Simulation summary

Task: estimate the r²SCAN result for AgCr2O8Y in I-4m2.
Answer: average electron effective mass 1.70 m0

Q: What does r²SCAN give for BaK2O7Pa2 in I4/mmm?
A: The average electron effective mass is 16.00 m0.

Q: What does r2SCAN+rVV10 give for C8H16HgN6S2 in C2/c?
A: The average electron effective mass is 1.90 m0.

Q: What does r2SCAN+rVV10 give for Cl6GaU in C2/m?
A: The average electron effective mass is 9.70 m0.

Task: estimate the r2SCAN+U result for ZnNiF6 in R-3.
Answer: average electron effective mass 4.10 m0

Q: What does r2SCAN+rVV10 give for BiCa2CdSb in Cmc21?
A: The average electron effective mass is 0.32 m0.

Task: estimate the r²SCAN result for HfPt2Sn2Zr in Pm.
Answer: average electron effective mass 0.83 m0

Task: estimate the r²SCAN result for AuCr2HS4 in P-6m2.
Answer: average electron effective mass 0.86 m0

Q: What does r²SCAN give for CsLaNb2O7 in P4/mmm?
A: The average electron effective mass is 0.57 m0.

Q: What does r²SCAN give for Cu2Se3SiTeZn in Cm?
A: The average electron effective mass is 0.14 m0.

Q: What does r2SCAN+rVV10 give for UC10O2N2H10Cl4 in P-1?
A: The average electron effective mass is 7.20 m0.

Q: What does r²SCAN give for Cs2F12In3Tl in R-3m?
A: The average electron effective mass is 1.50 m0.